Calculations on SiBr4(ads) on clean W(110) (coverage 0.88 per nm², reacted: split into SiBr (on W) and 3 × Br (on W), 3 Br-Si bonds opened) with vdW-DF2 yield a shortest bond from adsorbate Si to surface W of 2.48 Å.